Task: estimate the r²SCAN result for RhSr$_{2}$N$_{2}$ (I4/mmm, #139).
Answer: magnetization M 0.21 μB/atom

Q: What does r²SCAN give for Cs$_{2}$Pb$_{2}$C$_{3}$O$_{9}$ (I2$_{1}$3, #199)?
A: The computed min. direct gap (incl. SOC) is 3.66 eV.

Task: estimate the r2SCAN+rVV10 result for Sr2BiInTe5 (Cmc21).
Answer: absolute value of the nuclear quadrupole coupling constant of indium 130 MHz and highest zero-field quadrupole resonance frequency of the In nuclei 20.3 MHz

Q: What does r²SCAN give for Zn$_{6}$PdZr$_{2}$ (P-3m1, #164)?
A: The Zr 4d PDOS at E$_{F}$ (states/eV/Zr atom) is 1.29, the Pd 4d PDOS at E$_{F}$ (states/eV/Pd atom) is 0.34 and the Zn 3d PDOS at E$_{F}$ (states/eV/Zn atom) is 0.013.

Task: estimate the r²SCAN result for Na4Sc3TcO8 (R-3m).
Answer: electron effective mass 6.00 m_e

Q: What does r²SCAN give for Cu$_{3}$ZrSi$_{2}$ (C2/m, #12)?
A: The stiffness matrix element C$_{11}$ is 218 GPa, the stiffness matrix element C$_{12}$ is 115 GPa, the stiffness matrix element C$_{13}$ is 126 GPa, the stiffness matrix element C$_{22}$ is 234 GPa, the stiffness matrix element C$_{23}$ is 102 GPa and the stiffness matrix element C$_{33}$ is 218 GPa.

Task: estimate the r²SCAN result for ZnSrBa$_{4}$ (P4/mmm, #123).
Answer: magnetization M 0.00 μB/atom

Q: What does r²SCAN give for La6Ag5Au (Cmmm)?
A: The ρλ figure of merit along the worst transport axis is 15.8 ×10⁻¹⁶ Ω m².

Task: estimate the r²SCAN result for Pt$_{4}$Mn (C2/m, #12).
Answer: stiffness matrix element C$_{11}$ 341 GPa, stiffness matrix element C$_{12}$ 198 GPa, stiffness matrix element C$_{13}$ 152 GPa, stiffness matrix element C$_{22}$ 313 GPa, stiffness matrix element C$_{23}$ 187 GPa and stiffness matrix element C$_{33}$ 370 GPa

Task: estimate the r²SCAN result for SnSc$_{2}$ (Pnma, #62).
Answer: net spin magnetic moment including spin–orbit interaction 0.08 μB per formula unit

Task: estimate the r²SCAN result for Be$_{2}$Li$_{2}$RbH$_{7}$ (Pnma, #62).
Answer: average partial charge on rubidium by Bader partitioning 0.84 e, average partial charge on lithium by Bader partitioning 0.88 e, average partial charge on beryllium by Bader partitioning 1.63 e and average partial charge on hydrogen by Bader partitioning -0.84 e

Q: What does r²SCAN give for CaLa2Rh4As3 (P-4m2)?
A: The ratio of absorption cross-section to particle volume for a small sphere suspended in water at wavelengths of 400 to 700 nm is 11 μm²/μm³ and the ratio of absorption cross-section to particle volume for a small sphere suspended in water at wavelengths of 700 to 1350 nm is 4.4 μm²/μm³.